Calculated properties

Q: What does rev-vdW-DF2 give for the band of the O-H stretch of hydrogen-bonded OH bonded to Si (2 modes per cell) at the reacting site before the step Hf-O-H* + SiH(NMe2)3 → Hf-O-SiH(NMe2)2* + HNMe2 (earlier: HfCl4 binds at O-H and loses Cl as HCl, then H2O replaces the grafted group's Cl with OH, releasing HCl (three times)) on Q³ α-cristobalite SiO₂(101) surface (4.9 SiOH nm⁻²) (cell area 1.6 nm²) (remark: not checked against measurements)?
A: The surface-normal component of the infrared intensity per cell is 440 km/mol.